Computed values

r2SCAN with half a core hole run on a-GaZnO (Ga:Zn = 1:2), O atom (of a hydroxyl; neighbours Ga at 1.92 Å (which has 4 O), Zn at 2.08 Å (4 O), Zn at 2.22 Å (5 O); H at 0.970 Å; 0.97 Å from the defect) at interstitial H (charge +1; as a hydroxyl; nearest metals Ga at 2.4 Å, Zn at 2.5 Å, Zn at 2.6 Å, Ga at 2.8 Å and Zn at 3.1 Å), convolved with a 1 eV broadening function, energies calibrated on the observed peak of ZnO (remark: such values missed their lab check; a learned potential made the glass) finished: O K-edge absorption threshold (taken at a cross-section of 0.25 Mb) = 534.58 eV, normalized first moment of the O K-edge XAS spectrum over 528–548 eV = 539.88 eV, X-ray energy at which the O K-edge absorption has its only peak = 537.9 eV
r2SCAN with a full core hole run on amorphous In-Ga oxide (In:Ga = 1:1), O atom (neighbours In at 2.04 Å (which has 5 O), In at 2.10 Å (6 O), In at 2.11 Å (6 O)), defect-free, quenched sample 5, 1 eV broadening, energy scale calibrated to ZnO's measured peak (remark: such values missed their lab check; a learned potential made the glass) finished: O K-edge absorption threshold (taken at a cross-section of 0.25 Mb) = 531.62 eV, normalized first moment of the O K-edge XAS spectrum over 528–548 eV = 538.35 eV, E_peak (O K-edge XAS, peak 1 of 3) = 533.2 eV, energy position of oxygen K-edge XANES peak 2 of 3 = 538.0 eV, O K-edge photoabsorption peak location (no. 3 of 3) = 546.2 eV
r2SCAN with a full core hole run on amorphous In-Ga oxide (In:Ga = 1:5), O atom (of a hydroxyl; neighbours Ga at 1.87 Å (which has 5 O), In at 2.19 Å (5 O); H at 0.978 Å; 0.98 Å from the defect) at interstitial H (charge +1; as a hydroxyl; nearest metals Ga at 2.4 Å, Ga at 2.5 Å, In at 2.7 Å, Ga at 2.8 Å and Ga at 3.0 Å), 1 eV broadening, energy scale calibrated to ZnO's measured peak (remark: such values missed their lab check; a learned potential made the glass) finished: O K-edge absorption threshold (taken at a cross-section of 0.25 Mb) = 534.05 eV, normalized first moment of the O K-edge XAS spectrum over 528–548 eV = 539.32 eV, E_peak (O K-edge XAS, peak 1 of 2) = 536.6 eV, energy position of oxygen K-edge XANES peak 2 of 2 = 539.4 eV
LAK with a full core hole on r2SCAN geometries run on amorphous form of In₂O₃, O atom (neighbours In at 2.06 Å (which has 5 O), In at 2.07 Å (5 O), In at 2.07 Å (6 O); 2.51 Å from the defect) at an O vacancy (charge 0; the missing O was bonded to 4 In; nearest metals In at 1.9 Å, In at 2.0 Å, In at 2.4 Å, In at 2.5 Å and In at 3.6 Å), convolved with a 1 eV broadening function, energies calibrated on the observed peak of ZnO (remark: such values missed their lab check; a learned potential made the glass; it may ionize in a larger cell) finished: O K-edge absorption threshold (taken at a cross-section of 0.25 Mb) = 531.24 eV, normalized first moment of the O K-edge XAS spectrum over 528–548 eV = 538.28 eV, E_peak (O K-edge XAS, peak 1 of 4) = 532.5 eV, energy position of oxygen K-edge XANES peak 2 of 4 = 536.5 eV, O K-edge photoabsorption peak location (no. 3 of 4) = 539.4 eV, energy of the 4th of 4 peaks in the oxygen K-edge X-ray absorption spectrum = 543.3 eV
r2SCAN with a full core hole run on amorphous In-Ga-Zn oxide (In:Ga:Zn = 1:3:6), O atom (of those within 4 Å) whose 1s level changes most at an O vacancy (charge 0) (remark: such values missed their lab check; a learned potential made the glass; some sites may ionize in a larger cell; some sites include a lasting rearrangement of the glass) finished: mean O K-edge leading-edge position at 0.25 Mb for the 9 sites with 1 Ga and 3 Zn in the first coordination shell (1 eV broadening, calibrated to the experimental ZnO peak position) = 532.09 eV, onset energy E_onset of the O K absorption edge at 0.25 Mb (average of the 5 sites with a first coordination shell of 1 In, 1 Ga and 2 Zn, 1 eV broadening, calibrated against the measured ZnO peak) = 531.98 eV, mean O K-edge leading-edge position at 0.25 Mb for the 3 sites with 1 In and 3 Zn in the first coordination shell (1 eV broadening, calibrated to the experimental ZnO peak position) = 531.68 eV, site-averaged O K-edge XANES centroid (33 sites, range 528–548 eV, broadening 1 eV, aligned to the experimental ZnO peak) = 538.61 eV, min E_centroid across 33 sites for O K-edge XAS (528–548 eV, 1 eV broadening, calibrated on the measured ZnO peak) = 538.16 eV, centre of gravity of the oxygen K-edge X-ray absorption from 528 to 548 eV, with 1 eV broadening and the energy scale set by the measured ZnO peak, largest of 33 site values = 539.28 eV
r2SCAN with a full core hole run on amorphous phase of In-Ga-Zn-O with 1:2:1 cation stoichiometry, mean spectrum of 8 random O atoms, pristine structure from quench run 7, 1 eV line broadening, absolute energy scale set by the measured peak of ZnO (remark: such values missed their lab check; a learned potential made the glass) finished: O K-edge absorption threshold (taken at a cross-section of 0.25 Mb) = 532.30 eV, normalized first moment of the O K-edge XAS spectrum over 528–548 eV = 538.64 eV, E_peak (O K-edge XAS, peak 1 of 2) = 534.3 eV, energy position of oxygen K-edge XANES peak 2 of 2 = 537.6 eV
r2SCAN with half a core hole run on a-InZnO (In:Zn = 1:2), mean spectrum of 8 random O atoms, pristine structure from quench run 4, 1 eV line broadening, absolute energy scale set by the measured peak of ZnO (remark: such values missed their lab check; a learned potential made the glass) finished: O K-edge absorption threshold (taken at a cross-section of 0.25 Mb) = 531.44 eV, normalized first moment of the O K-edge XAS spectrum over 528–548 eV = 538.46 eV, X-ray energy at which the O K-edge absorption has its only peak = 533.8 eV
r2SCAN with half a core hole run on low-density a-InGaZnO₄ model with ρ = 4.75 g·cm⁻³, O atom (neighbours Ga at 1.82 Å (which has 4 O), Ga at 1.85 Å (4 O), In at 2.15 Å (5 O); 3.75 Å from the defect) at an O vacancy (charge +2; the missing O was bonded to 1 In, 1 Ga and 2 Zn; nearest metals Zn at 1.9 Å, Ga at 2.2 Å, In at 2.6 Å, Zn at 2.7 Å and Zn at 3.0 Å), convolved with a 1 eV broadening function, energies calibrated on the observed peak of ZnO (remark: such values missed their lab check; a learned potential made the glass; includes a lasting rearrangement of the glass) finished: O K-edge absorption threshold (taken at a cross-section of 0.25 Mb) = 532.28 eV, normalized first moment of the O K-edge XAS spectrum over 528–548 eV = 539.35 eV, E_peak (O K-edge XAS, peak 1 of 4) = 537.6 eV, energy position of oxygen K-edge XANES peak 2 of 4 = 539.4 eV, O K-edge photoabsorption peak location (no. 3 of 4) = 542.5 eV, energy of the 4th of 4 peaks in the oxygen K-edge X-ray absorption spectrum = 547.0 eV
r2SCAN with half a core hole run on amorphous phase of In-Ga-Zn-O with 4:1:1 cation stoichiometry, O atom (neighbours In at 2.12 Å (which has 6 O), In at 2.14 Å (5 O), In at 2.17 Å (6 O), In at 2.29 Å (6 O)), pristine structure from quench run 5, 1 eV line broadening, absolute energy scale set by the measured peak of ZnO (remark: such values missed their lab check; a learned potential made the glass) finished: O K-edge absorption threshold (taken at a cross-section of 0.25 Mb) = 531.74 eV, normalized first moment of the O K-edge XAS spectrum over 528–548 eV = 538.43 eV, E_peak (O K-edge XAS, peak 1 of 3) = 533.7 eV, energy position of oxygen K-edge XANES peak 2 of 3 = 536.4 eV, O K-edge photoabsorption peak location (no. 3 of 3) = 538.9 eV
r2SCAN with a full core hole run on a-GaZnO (Ga:Zn = 5:1), O atom (neighbours Ga at 1.93 Å (which has 4 O), Ga at 1.95 Å (5 O), Ga at 1.95 Å (3 O), Zn at 2.37 Å (6 O); 2.67 Å from the defect) at an O vacancy (charge 0; the missing O was bonded to 3 Ga; nearest metals Ga at 1.5 Å, Ga at 1.6 Å, Ga at 2.8 Å, Ga at 3.1 Å and Ga at 3.7 Å), convolved with a 1 eV broadening function, energies calibrated on the observed peak of ZnO (remark: such values missed their lab check; a learned potential made the glass) finished: O K-edge absorption threshold (taken at a cross-section of 0.25 Mb) = 532.89 eV, normalized first moment of the O K-edge XAS spectrum over 528–548 eV = 538.57 eV, E_peak (O K-edge XAS, peak 1 of 3) = 534.3 eV, energy position of oxygen K-edge XANES peak 2 of 3 = 537.6 eV, O K-edge photoabsorption peak location (no. 3 of 3) = 539.8 eV
r2SCAN with half a core hole run on a-InGaO (In:Ga = 1:2), O atom (neighbours Ga at 1.81 Å (which has 4 O), Ga at 1.89 Å (6 O), In at 2.03 Å (5 O); 2.52 Å from the defect) at an O vacancy (charge 0; the missing O was bonded to 2 In and 2 Ga; nearest metals Ga at 1.8 Å, In at 1.8 Å, Ga at 2.2 Å, In at 2.8 Å and Ga at 3.5 Å), convolved with a 1 eV broadening function, energies calibrated on the observed peak of ZnO (remark: such values missed their lab check; a learned potential made the glass; includes a lasting rearrangement of the glass) finished: O K-edge absorption threshold (taken at a cross-section of 0.25 Mb) = 531.99 eV, normalized first moment of the O K-edge XAS spectrum over 528–548 eV = 539.54 eV, E_peak (O K-edge XAS, peak 1 of 2) = 534.6 eV, energy position of oxygen K-edge XANES peak 2 of 2 = 539.7 eV
LAK with a full core hole on r2SCAN geometries run on amorphous phase of In-Ga-Zn-O with 10:1:1 cation stoichiometry, O atom (neighbours Zn at 2.12 Å (which has 4 O), In at 2.15 Å (5 O), In at 2.15 Å (6 O), In at 2.18 Å (5 O)), pristine structure from quench run 7, 1 eV line broadening, absolute energy scale set by the measured peak of ZnO (remark: such values missed their lab check; a learned potential made the glass) finished: O K-edge absorption threshold (taken at a cross-section of 0.25 Mb) = 531.60 eV, normalized first moment of the O K-edge XAS spectrum over 528–548 eV = 538.27 eV, E_peak (O K-edge XAS, peak 1 of 3) = 533.2 eV, energy position of oxygen K-edge XANES peak 2 of 3 = 538.0 eV, O K-edge photoabsorption peak location (no. 3 of 3) = 546.3 eV
r2SCAN with half a core hole run on a-InZnO (In:Zn = 5:1), O atom (neighbours Zn at 2.00 Å (which has 4 O), In at 2.06 Å (4 O), In at 2.18 Å (6 O), In at 2.33 Å (6 O); 3.22 Å from the defect) at an O vacancy (charge 0; the missing O was bonded to 3 In and 1 Zn; nearest metals In at 1.8 Å, Zn at 2.4 Å, In at 2.6 Å, In at 2.7 Å and In at 3.0 Å), convolved with a 1 eV broadening function, energies calibrated on the observed peak of ZnO (remark: such values missed their lab check; a learned potential made the glass; it may ionize in a larger cell) finished: O K-edge absorption threshold (taken at a cross-section of 0.25 Mb) = 531.10 eV, normalized first moment of the O K-edge XAS spectrum over 528–548 eV = 538.56 eV, E_peak (O K-edge XAS, peak 1 of 4) = 533.2 eV, energy position of oxygen K-edge XANES peak 2 of 4 = 538.9 eV, O K-edge photoabsorption peak location (no. 3 of 4) = 542.5 eV, energy of the 4th of 4 peaks in the oxygen K-edge X-ray absorption spectrum = 547.3 eV
r2SCAN with a full core hole run on amorphous phase of In-Ga-Zn-O with 1:4:1 cation stoichiometry, O atom (neighbours Ga at 1.82 Å (which has 4 O), Ga at 1.85 Å (4 O)), pristine structure from quench run 6, 1 eV line broadening, absolute energy scale set by the measured peak of ZnO (remark: such values missed their lab check; a learned potential made the glass) finished: O K-edge absorption threshold (taken at a cross-section of 0.25 Mb) = 532.29 eV, normalized first moment of the O K-edge XAS spectrum over 528–548 eV = 538.20 eV, E_peak (O K-edge XAS, peak 1 of 2) = 534.0 eV, energy position of oxygen K-edge XANES peak 2 of 2 = 543.2 eV
r2SCAN with half a core hole run on amorphous phase of In-Ga-Zn-O with 2:3:1 cation stoichiometry, O atom (of a hydroxyl; neighbours Ga at 1.91 Å (which has 5 O), In at 2.16 Å (6 O); H at 0.979 Å; 0.98 Å from the defect) at interstitial H (charge +1; as a hydroxyl; nearest metals Ga at 2.4 Å, Ga at 2.7 Å, In at 2.7 Å, Zn at 2.8 Å and Ga at 2.9 Å), convolved with a 1 eV broadening function, energies calibrated on the observed peak of ZnO (remark: such values missed their lab check; a learned potential made the glass) finished: O K-edge absorption threshold (taken at a cross-section of 0.25 Mb) = 533.86 eV, normalized first moment of the O K-edge XAS spectrum over 528–548 eV = 540.29 eV, E_peak (O K-edge XAS, peak 1 of 3) = 535.4 eV, energy position of oxygen K-edge XANES peak 2 of 3 = 539.3 eV, O K-edge photoabsorption peak location (no. 3 of 3) = 544.5 eV
r2SCAN with a full core hole run on amorphous phase of In-Ga-Zn-O with 3:1:1 cation stoichiometry, O atom (neighbours Ga at 1.85 Å (which has 4 O), Ga at 1.87 Å (4 O), In at 2.12 Å (5 O); 2.42 Å from the defect) at an O vacancy (charge +2; the missing O was bonded to 2 In and 1 Ga; nearest metals Ga at 2.1 Å, In at 2.2 Å, In at 2.3 Å, In at 3.2 Å and Zn at 3.3 Å), convolved with a 1 eV broadening function, energies calibrated on the observed peak of ZnO (remark: such values missed their lab check; a learned potential made the glass; includes a lasting rearrangement of the glass) finished: O K-edge absorption threshold (taken at a cross-section of 0.25 Mb) = 532.43 eV, normalized first moment of the O K-edge XAS spectrum over 528–548 eV = 538.52 eV, X-ray energy at which the O K-edge absorption has its only peak = 535.4 eV
r2SCAN with half a core hole run on a-GaZnO (Ga:Zn = 2:1), O atom (neighbours Ga at 1.84 Å (which has 4 O), Ga at 1.85 Å (5 O), Zn at 2.09 Å (4 O)), pristine structure from quench run 4, 1 eV line broadening, absolute energy scale set by the measured peak of ZnO (remark: such values missed their lab check; a learned potential made the glass) finished: O K-edge absorption threshold (taken at a cross-section of 0.25 Mb) = 532.48 eV, normalized first moment of the O K-edge XAS spectrum over 528–548 eV = 539.15 eV, E_peak (O K-edge XAS, peak 1 of 3) = 536.9 eV, energy position of oxygen K-edge XANES peak 2 of 3 = 539.4 eV, O K-edge photoabsorption peak location (no. 3 of 3) = 545.3 eV
r2SCAN with half a core hole run on a-InZnO (In:Zn = 1:5), O atom (neighbours Zn at 1.96 Å (which has 4 O), Zn at 1.99 Å (4 O), In at 2.12 Å (5 O), Zn at 2.19 Å (5 O)), defect-free cell from quench 1, reconstructed into a lower-energy geometry, 1 eV spectral smearing, energy scale anchored to the experimental peak of ZnO (remark: such values missed their lab check; a learned potential made the glass) finished: O K-edge absorption threshold (taken at a cross-section of 0.25 Mb) = 531.16 eV, normalized first moment of the O K-edge XAS spectrum over 528–548 eV = 538.47 eV, E_peak (O K-edge XAS, peak 1 of 3) = 534.8 eV, energy position of oxygen K-edge XANES peak 2 of 3 = 537.9 eV, O K-edge photoabsorption peak location (no. 3 of 3) = 546.5 eV
LAK with a full core hole on r2SCAN geometries run on a-InGaO (In:Ga = 3:1), O atom (neighbours In at 2.10 Å (which has 5 O), In at 2.20 Å (5 O), In at 2.24 Å (5 O), In at 2.36 Å (6 O)), pristine structure from quench run 7, 1 eV line broadening, absolute energy scale set by the measured peak of ZnO (remark: such values missed their lab check; a learned potential made the glass) finished: O K-edge absorption threshold (taken at a cross-section of 0.25 Mb) = 531.45 eV, normalized first moment of the O K-edge XAS spectrum over 528–548 eV = 538.00 eV, E_peak (O K-edge XAS, peak 1 of 2) = 533.4 eV, energy position of oxygen K-edge XANES peak 2 of 2 = 539.4 eV
LAK with a full core hole on r2SCAN geometries run on amorphous phase of In-Ga-Zn-O with 1:3:2 cation stoichiometry, O atom (of a hydroxyl; neighbours Ga at 2.01 Å (which has 5 O), Zn at 2.14 Å (4 O), In at 2.33 Å (6 O); H at 0.985 Å; 0.98 Å from the defect) at interstitial H (charge +1; as a hydroxyl; nearest metals Ga at 2.5 Å, Zn at 2.7 Å, In at 2.8 Å, Ga at 3.4 Å and Ga at 3.4 Å), convolved with a 1 eV broadening function, energies calibrated on the observed peak of ZnO (remark: such values missed their lab check; a learned potential made the glass) finished: O K-edge absorption threshold (taken at a cross-section of 0.25 Mb) = 533.83 eV, normalized first moment of the O K-edge XAS spectrum over 528–548 eV = 539.05 eV, X-ray energy at which the O K-edge absorption has its only peak = 536.0 eV
r2SCAN with half a core hole run on amorphous phase of In-Ga-Zn-O with 3:2:1 cation stoichiometry, O atom (of a hydroxyl; neighbours Zn at 1.93 Å (which has 4 O), Zn at 1.94 Å (4 O); H at 0.983 Å; 0.98 Å from the defect) at interstitial H (charge +1; as a hydroxyl; nearest metals Zn at 2.4 Å, Ga at 2.5 Å, Zn at 2.5 Å, In at 2.9 Å and In at 3.1 Å), convolved with a 1 eV broadening function, energies calibrated on the observed peak of ZnO (remark: such values missed their lab check; a learned potential made the glass) finished: O K-edge absorption threshold (taken at a cross-section of 0.25 Mb) = 533.86 eV, normalized first moment of the O K-edge XAS spectrum over 528–548 eV = 540.25 eV, E_peak (O K-edge XAS, peak 1 of 4) = 536.1 eV, energy position of oxygen K-edge XANES peak 2 of 4 = 538.9 eV, O K-edge photoabsorption peak location (no. 3 of 4) = 540.7 eV, energy of the 4th of 4 peaks in the oxygen K-edge X-ray absorption spectrum = 543.3 eV
LAK with a full core hole on r2SCAN geometries run on a-GaZnO (Ga:Zn = 1:1), O atom (neighbours Ga at 1.83 Å (which has 4 O), Zn at 1.93 Å (4 O), Ga at 2.04 Å (5 O)), pristine structure from quench run 7, 1 eV line broadening, absolute energy scale set by the measured peak of ZnO (remark: such values missed their lab check; a learned potential made the glass) finished: O K-edge absorption threshold (taken at a cross-section of 0.25 Mb) = 532.14 eV, normalized first moment of the O K-edge XAS spectrum over 528–548 eV = 538.66 eV, E_peak (O K-edge XAS, peak 1 of 2) = 534.0 eV, energy position of oxygen K-edge XANES peak 2 of 2 = 541.3 eV
r2SCAN with half a core hole run on amorphous phase of In-Ga-Zn-O with 1:1:2 cation stoichiometry, O atom (neighbours Zn at 1.91 Å (which has 4 O), Zn at 1.93 Å (4 O), In at 2.06 Å (5 O)), pristine structure from quench run 7, 1 eV line broadening, absolute energy scale set by the measured peak of ZnO (remark: such values missed their lab check; a learned potential made the glass) finished: O K-edge absorption threshold (taken at a cross-section of 0.25 Mb) = 531.26 eV, normalized first moment of the O K-edge XAS spectrum over 528–548 eV = 538.78 eV, E_peak (O K-edge XAS, peak 1 of 4) = 534.5 eV, energy position of oxygen K-edge XANES peak 2 of 4 = 537.7 eV, O K-edge photoabsorption peak location (no. 3 of 4) = 541.1 eV, energy of the 4th of 4 peaks in the oxygen K-edge X-ray absorption spectrum = 546.8 eV
r2SCAN with half a core hole run on amorphous phase of In-Ga-Zn-O with 5:1:3 cation stoichiometry, O atom (of a hydroxyl; neighbours Zn at 2.20 Å (which has 5 O), In at 2.25 Å (6 O), In at 2.32 Å (5 O), In at 2.46 Å (6 O); H at 0.975 Å; 0.98 Å from the defect) at interstitial H (charge +1; as a hydroxyl; nearest metals Zn at 2.6 Å, In at 2.6 Å, In at 2.7 Å, In at 2.7 Å and In at 2.8 Å), convolved with a 1 eV broadening function, energies calibrated on the observed peak of ZnO (remark: such values missed their lab check; a learned potential made the glass) finished: O K-edge absorption threshold (taken at a cross-section of 0.25 Mb) = 533.38 eV, normalized first moment of the O K-edge XAS spectrum over 528–548 eV = 539.96 eV, E_peak (O K-edge XAS, peak 1 of 2) = 534.9 eV, energy position of oxygen K-edge XANES peak 2 of 2 = 539.3 eV
LAK with a full core hole on r2SCAN geometries run on amorphous In-Ga-Zn oxide (In:Ga:Zn = 2:1:1), O atom (neighbours Ga at 1.87 Å (which has 4 O), Ga at 1.92 Å (4 O), In at 2.15 Å (6 O)), defect-free, quenched sample 7, 1 eV broadening, energy scale calibrated to ZnO's measured peak (remark: such values missed their lab check; a learned potential made the glass) finished: O K-edge absorption threshold (taken at a cross-section of 0.25 Mb) = 532.15 eV, normalized first moment of the O K-edge XAS spectrum over 528–548 eV = 538.28 eV, E_peak (O K-edge XAS, peak 1 of 2) = 533.8 eV, energy position of oxygen K-edge XANES peak 2 of 2 = 539.0 eV
r2SCAN with half a core hole run on amorphous phase of In-Ga-Zn-O with 3:1:2 cation stoichiometry, O atom (neighbours Zn at 1.89 Å (which has 4 O), Zn at 1.97 Å (4 O), In at 2.35 Å (6 O), In at 2.40 Å (6 O)), pristine structure from quench run 7, 1 eV line broadening, absolute energy scale set by the measured peak of ZnO (remark: such values missed their lab check; a learned potential made the glass) finished: O K-edge absorption threshold (taken at a cross-section of 0.25 Mb) = 531.16 eV, normalized first moment of the O K-edge XAS spectrum over 528–548 eV = 538.41 eV, E_peak (O K-edge XAS, peak 1 of 3) = 533.5 eV, energy position of oxygen K-edge XANES peak 2 of 3 = 538.0 eV, O K-edge photoabsorption peak location (no. 3 of 3) = 543.5 eV
LAK with a full core hole on r2SCAN geometries run on amorphous phase of In-Ga-Zn-O with 2:1:3 cation stoichiometry, O atom (neighbours Zn at 1.90 Å (which has 4 O), Zn at 1.92 Å (5 O), In at 2.17 Å (6 O), Zn at 2.50 Å (5 O)), pristine structure from quench run 1, 1 eV line broadening, absolute energy scale set by the measured peak of ZnO (remark: such values missed their lab check; a learned potential made the glass) finished: O K-edge absorption threshold (taken at a cross-section of 0.25 Mb) = 531.29 eV, normalized first moment of the O K-edge XAS spectrum over 528–548 eV = 538.73 eV, E_peak (O K-edge XAS, peak 1 of 3) = 534.6 eV, energy position of oxygen K-edge XANES peak 2 of 3 = 538.7 eV, O K-edge photoabsorption peak location (no. 3 of 3) = 545.3 eV
r2SCAN with half a core hole run on a-InZnO (In:Zn = 1:3), O atom (neighbours Zn at 1.91 Å (which has 4 O), Zn at 1.93 Å (4 O), Zn at 1.98 Å (4 O), Zn at 1.99 Å (4 O)), pristine structure from quench run 7, 1 eV line broadening, absolute energy scale set by the measured peak of ZnO (remark: such values missed their lab check; a learned potential made the glass) finished: O K-edge absorption threshold (taken at a cross-section of 0.25 Mb) = 532.53 eV, normalized first moment of the O K-edge XAS spectrum over 528–548 eV = 539.06 eV, E_peak (O K-edge XAS, peak 1 of 3) = 535.7 eV, energy position of oxygen K-edge XANES peak 2 of 3 = 538.2 eV, O K-edge photoabsorption peak location (no. 3 of 3) = 545.1 eV